Simulation summary

Crystal & Functional & Shortest bond from adsorbate C to surface Al [Å] & Shortest bond from adsorbate N to surface Al [Å] & Longest C-C bond length within the adsorbate [Å] & Longest C-N bond length within the adsorbate [Å] \\
\hline
adsorbed CH3CNCH(CH2)CH2 on Al-terminated NiAl(100) & rev-vdW-DF2 & 2.06 & 1.91 & 1.55 & 1.49 \\